DFT results

reaction CH3C* → CH3* + C* on Al/Cu-terminated η2-CuAl(001) (axes b < c < a) by harmonic transition-state theory on optB88-vdW//rev-vdW-DF2 (remark: the same calculation in rev-vdW-DF2 missed its lab check on barriers) -> 200 °C forward rate constant, log10(k/s⁻¹) -5.5, 300 °C forward rate constant, log10(k/s⁻¹) -2.3, 400 °C forward rate constant, log10(k/s⁻¹) 0.0, log10 of the reverse rate constant in s⁻¹ at 300 °C, per site at unit coverages -2.0